DFT results

| Formula | System | Functional | Remark | Result |
|---|---|---|---|---|
| non-crystalline InGaZnO4 | Zn atom (bonded to 4 O; 3.92 Å from the defect) at an O vacancy (charge 0; the missing O was bonded to 1 In and 3 Ga; nearest metals Ga at 1.8 Å, Ga at 2.3 Å, Ga at 2.3 Å, In at 2.4 Å and Ga at 3.6 Å) | LAK on r2SCAN geometries | such values missed their lab check; a learned potential made the glass; it may ionize in a larger cell | QCC C_Q for Zn-67 46.3 MHz |
| amorphous In-Ga-Zn-O (In:Ga:Zn = 1:1:2) | Zn atom (bonded to 3 O and 1 H; to 4 O without the defect; 1.72 Å from the defect) at interstitial H (charge -1; as H on metal; nearest metals Zn at 1.7 Å, Zn at 1.7 Å, Zn at 2.7 Å, In at 2.9 Å and Zn at 3.0 Å) | r²SCAN | such values missed their lab check; a learned potential made the glass; usually not the lowest form at this charge; the sign means little, as η is near 1 | QCC C_Q for Zn-67 -16.0 MHz; η_Q 0.97 |
| amorphous In-Ga-Zn-O (In:Ga:Zn = 1:1:4) | Zn atom (bonded to 4 O at 1.98 to 2.00 Å), defect-free, quenched sample 1 | r²SCAN | such values missed their lab check; a learned potential made the glass; the sign means little, as η is near 1 | QCC C_Q for Zn-67 14.7 MHz; η_Q 0.98 |
| amorphous In-Ga-Zn-O (In:Ga:Zn = 1:3:2) | Zn atom (bonded to 4 O; 3.55 Å from the defect) at an O vacancy holding two H (charge +2; as one H on metal and a hydroxyl; the missing O was bonded to 2 Ga and 1 Zn; nearest metals Ga at 1.9 Å, Ga at 2.0 Å, Zn at 2.9 Å, Ga at 3.3 Å and Ga at 3.3 Å) | HSE06 on r2SCAN geometries | such values missed their lab check; a learned potential made the glass | QCC C_Q for Zn-67 -35.4 MHz |
| amorphous In-Ga-Zn-O (In:Ga:Zn = 2:1:2) | Zn atom (bonded to 4 O; 2.72 Å from the defect) at interstitial H (charge -1; as a hydroxyl; nearest metals Zn at 2.4 Å, In at 2.5 Å, Zn at 2.7 Å, Zn at 2.7 Å and In at 2.9 Å) | HSE06 on r2SCAN geometries | such values missed their lab check; a learned potential made the glass; metals trap two of the electrons, and in HSE06 such forms are almost never as stable as charge +1; includes a lasting rearrangement of the glass | QCC C_Q for Zn-67 13.8 MHz |
| amorphous In-Ga-Zn-O (In:Ga:Zn = 3:1:2) | Zn atom (bonded to 4 O; to 5 O without the defect; 1.99 Å from the defect) at an O vacancy (charge 0; the missing O was bonded to 1 In and 3 Zn; nearest metals In at 1.7 Å, Zn at 2.0 Å, Zn at 2.3 Å, Zn at 2.5 Å and Zn at 3.4 Å) | HSE06 on r2SCAN geometries | such values missed their lab check; a learned potential made the glass; it may ionize in a larger cell | QCC C_Q for Zn-67 12.4 MHz |
| amorphous ternary oxide containing indium and zinc in a mole ratio of 1 to 3 | Zn atom (bonded to 5 O at 1.92 to 2.33 Å), defect-free, quenched sample 3 | r²SCAN | such values missed their lab check; a learned potential made the glass | QCC C_Q for Zn-67 19.1 MHz; η_Q 0.69 |
| amorphous ternary oxide containing indium and zinc in a mole ratio of 1 to 5 | Zn atom (bonded to 4 O; 3.90 Å from the defect) at an O vacancy holding one H (charge +1; as H on metal; the missing O was bonded to 1 In and 3 Zn; nearest metals Zn at 1.9 Å, Zn at 2.0 Å, In at 2.4 Å, Zn at 2.8 Å and Zn at 3.1 Å) | LAK on r2SCAN geometries | such values missed their lab check; a learned potential made the glass; the sign means little, as η is near 1 | QCC C_Q for Zn-67 16.0 MHz |
| amorphous ternary oxide containing gallium and zinc in a mole ratio of 1 to 5 | Zn atom (bonded to 4 O; 3.75 Å from the defect) at an O vacancy holding one H (charge -1; as H on metal; the missing O was bonded to 4 Zn; nearest metals Zn at 1.4 Å, Zn at 1.6 Å, Zn at 1.8 Å, Zn at 2.2 Å and Zn at 3.6 Å) | r²SCAN | such values missed their lab check; a learned potential made the glass; metals trap two of the electrons, and in HSE06 such forms are almost never as stable as charge +1; the sign means little, as η is near 1 | QCC C_Q for Zn-67 25.6 MHz; η_Q 0.90 |
| amorphous ternary oxide containing indium and zinc in a mole ratio of 1 to 1 | Zn atom (bonded to 4 O; 2.62 Å from the defect) (the lower in coupling of 2 such) at interstitial H (charge +1; as a hydroxyl; nearest metals Zn at 2.5 Å, Zn at 2.6 Å, Zn at 2.6 Å, Zn at 2.7 Å and Zn at 2.7 Å) | LAK on r2SCAN geometries | such values missed their lab check; a learned potential made the glass; the structure isn't a minimum in HSE06; includes a lasting rearrangement of the glass | QCC C_Q for Zn-67 -16.3 MHz |
| amorphous In-Ga-Zn-O (In:Ga:Zn = 2:1:1) | Zn atom (bonded to 3 O; to 4 O without the defect; 1.85 Å from the defect) at an O vacancy (charge 0; the missing O was bonded to 2 In and 2 Zn; nearest metals Zn at 1.6 Å, Zn at 1.9 Å, In at 2.1 Å, In at 2.5 Å and Ga at 3.4 Å) | LAK on r2SCAN geometries | such values missed their lab check; a learned potential made the glass | QCC C_Q for Zn-67 10.6 MHz |
| amorphous In-Ga-Zn-O (In:Ga:Zn = 2:1:3) | Zn atom (neighbours O at 1.96, 1.99 and 2.08 Å; H at 1.61 Å; nearest metal Zn at 2.89 Å; 1.61 Å from the defect) at an O vacancy holding one H (charge -1; as H on metal; the missing O was bonded to 1 In and 2 Zn; nearest metals Zn at 1.9 Å, Zn at 2.2 Å, In at 2.4 Å, In at 2.8 Å and Zn at 3.1 Å) | LAK on r2SCAN geometries | such values missed their lab check; a learned potential made the glass; it may ionize in a larger cell; metals trap two of the electrons, and in HSE06 such forms are almost never as stable as charge +1 | QCC C_Q for Zn-67 23.0 MHz; η_Q 0.79 |
| amorphous In-Ga-Zn-O (In:Ga:Zn = 5:1:6) | Zn atom (bonded to 5 O; 3.97 Å from the defect) at an O vacancy (charge 0; the missing O was bonded to 1 In and 3 Zn; nearest metals In at 1.5 Å, Zn at 1.5 Å, Zn at 2.4 Å, Zn at 2.9 Å and In at 3.5 Å) | r²SCAN | such values missed their lab check; a learned potential made the glass; it may ionize in a larger cell | QCC C_Q for Zn-67 -26.9 MHz; η_Q 0.55 |
| amorphous In-Zn oxide (In:Zn = 1:2) | Zn atom (bonded to 5 O at 1.96 to 2.34 Å), defect-free, quenched sample 2 | r²SCAN | such values missed their lab check; a learned potential made the glass | QCC C_Q for Zn-67 -18.0 MHz; η_Q 0.53 |
| amorphous In-Ga-Zn-O (In:Ga:Zn = 1:2:1) | Zn atom (bonded to 4 O at 1.92 to 2.05 Å), defect-free, quenched sample 4 | r²SCAN | such values missed their lab check; a learned potential made the glass | QCC C_Q for Zn-67 -20.6 MHz; η_Q 0.83 |
| amorphous In-Ga-Zn-O (In:Ga:Zn = 2:2:1) | Zn atom (bonded to 4 O at 1.94 to 2.12 Å), defect-free, quenched sample 2 | r2SCAN with semicore states | such values missed their lab check; a learned potential made the glass | QCC C_Q for Zn-67 -18.5 MHz |